Mg$_{3}$Cd$_{2}$O$_{5}$ [No. 71] (+1% biaxial strain parallel to (001)) was studied in GGA-PBEsol, where its electron effective mass equals 0.25 mₑ.
Within GGA-PBE, Sc$_{3}$InN$_{4}$ [No. 166] is found to have an electron effective mass of 0.44 mₑ.
W6RhPt [P4/mmm] was studied in PET-MAD-S 1.6 (machine-learned potential), where its volume per atom equals 15.4 Å³/atom.
Within r2SCAN+rVV10, Si$_{3}$Ge$_{3}$N$_{8}$ [No. 9] is found to have a volume per atom of 11.3 Å³/atom.